First-principles data

ordered Mg₀.₅Zn₀.₅Te (P4̄m2, no. 115) | r²SCAN+rVV10 | elongation of the equilibrium crystal habit 1 | flatness of the Wulff polyhedron 1.04 | surface area fraction of the dominant form on the equilibrium crystal shape 61 % | mean surface energy of the equilibrium morphology 0.44 J/m2 | ΔE_f (5 nm particle) -0.649 eV/atom | sphericity of the equilibrium crystal shape 0.92
CuAu-ordered In₀.₅Al₀.₅As (P4̄m2, no. 115), start: r²SCAN | GW (G0W0 from r²SCAN) | computed bandgap energy 1.72 eV
Cs₃OCl (Pnma, no. 62), (101) slab | HSE06, as a correction to r²SCAN | HSE06 electron affinity -0.25 eV | HSE06 ionization potential of the most stable surface 2.64 eV
CaMg₂₈Cr₂VO₃₂ (Fmm2, no. 42) | HSE | formation energy per atom -2.70 eV/atom
La₁₁InGa₂₀O₄₈ (F222, no. 22) | HSE | atomic volume 12.6 A^3/atom
Nb₃Mo₃AlSn (R3, no. 146), dilute solid solution of copper | r²SCAN | Cu solution enthalpy 0.85 eV | Cu solution enthalpy at saturation 0.95 eV | ΔV per Cu atom -1.9 Å^3 | enthalpy of solution at saturation relative to that from the pure element 0.10 eV
Sc2O2S (P63/mmc) | the study of doping limits (r²SCAN, against HSE06's band edges) | n-type dopability limit below the conduction-band minimum (CBM) -0.51 eV | VBM-referenced Fermi energy at the hole-doping limit 0.03 eV | min(n-type doping limit below CBM, p-type doping limit above VBM) -0.51 eV
Ba₂RhCu (P6₃/mmc, no. 194) | r²SCAN+rVV10 | magnetization M 0.00 μ_B/atom
Sc2W3O12 (Pbcn) | HSE | computed min. direct gap 5.87 eV
La₃Rh₂ (R3̄, no. 148) | r²SCAN | formation energy per atom -0.68 eV/atom
YCoAl2 (Cmcm), (041) surface, no spin | r²SCAN | surface energy per unit area 1.50 J/m2
W₄Re (Fmmm, no. 69) | r²SCAN | density 19.55 g/cc | atomization energy per atom 7.82 eV/atom | density of states at the Fermi energy 0.64 per eV per atom
SrWN₃ (P2₁/c, no. 14) | r²SCAN | density 7.00 g/cc | signed distance to the hull of all other phases (positive above) 85 meV per atom | atomization energy per atom 5.62 eV/atom
Co₄Ir (I4/m, no. 87) | r²SCAN | maximum local magnetic moment 2.04 μB | magnetization 1.71 T | Fermi-level spin polarization magnitude 59 % | energy advantage of parallel spin alignment over the best alternative arrangement 187 meV per magnetic atom
Zr₂ZnIn₃ (I4₁md, no. 109), (116) slab | r²SCAN (remark: on the first side of (116), next to Zr) | dissociation barrier of adsorbed NH₃ (r2SCAN) 0.98 eV | E_TS for NH₃ dissociation in r2SCAN -0.179 eV
Cr2Rh3 (I4/mmm), (001) surface | r²SCAN+rVV10 | work function φ 4.65 eV
Na₁₂Co₄TaO₄(CO₃)₄(PO₄)₃ (P1, no. 1) | r²SCAN+U | maximum local magnetic moment 2.61 μB | magnetization 0.00 T | energy advantage of parallel spin alignment over the best alternative arrangement -3 meV per magnetic atom
Ta₂NiRh₅ (Pbam, no. 55) | r²SCAN | density 13.80 g/cc | signed distance to the hull of all other phases (positive above) 6 meV per atom | atomization energy per atom 6.54 eV/atom | density of states at the Fermi energy 0.65 per eV per atom
pyrochlore Y₂Ge₂O₇ (Fd3̄m, no. 227), (331) slab | r²SCAN (remark: may be polar) | surface energy per unit area 1.62 J/m2
CuPt-ordered Ga₀.₅Al₀.₅As (R3m, no. 160), (112̄0) slab | r²SCAN (remark: on (11−20), O next to Al, H to As) | dissociation barrier of adsorbed H₂O (r2SCAN) 0.62 eV | E_TS for H₂O dissociation in r2SCAN -0.7 eV | adsorption energy ΔE_ads of H₂O dissociated into neighboring fragments, calculated with r2SCAN -1.42 eV
Cu2ZnSiSeS3 (Cm), (221) surface | r²SCAN | surface energy per unit area 0.55 J/m2
ErInTe₂ (R3̄m, no. 166) | HSE (remark: 4f levels left out) | computed bandgap energy 0.21 eV
Ti2Nb2C3 (R-3m), (0001) surface | the study of adsorption in HSE06 (starting from r²SCAN's structures) | H adsorption energy (HSE06) -1.49 eV
Ti8H (P-3m1) | r²SCAN | atomic volume 15.6 A^3/atom
Sr₂Zn₂In (C2/c, no. 15), (101) slab | r²SCAN | surface energy per unit area 0.67 J/m2
MgCdGe₂P₄ (I4̄, no. 82) | derived from HSE06, and from the study of doping limits (r²SCAN, against HSE06's band edges) | energy span from the hole-doping limit to the electron-doping limit 1.44 eV
Sc₅MgCo₄ (P4/mmm, no. 123) | r²SCAN | maximum local magnetic moment 1.28 μB | magnetization 0.10 T | Fermi-level spin polarization magnitude 38 % | energy advantage of parallel spin alignment over the best alternative arrangement 6 meV per magnetic atom
Ni₄Sb₃Te₅ (R3, no. 146) | r²SCAN+rVV10 | magnetization M 0.00 μ_B/atom
Hf₂ZrN (P6₃/mmc, no. 194), neutral point defect V_N | r²SCAN | net magnetic moment of the vacancy supercell relative to the pristine supercell 0.00 μB
Cu₂RhO₅ (C2/c, no. 15) | r²SCAN | elastic shear modulus 80 GPa | Young's modulus 209 GPa
Ba₃(PSe₄)(PO₄) (P1̄, no. 2), (010) slab | r²SCAN | surface energy per unit area 0.33 J/m2
Ba₅Rh₁₄B₁₀ (Fmmm, no. 69), (115) slab | the study of adsorption in HSE06 (starting from r²SCAN's structures) | CO adsorption energy (HSE06) -2.245 eV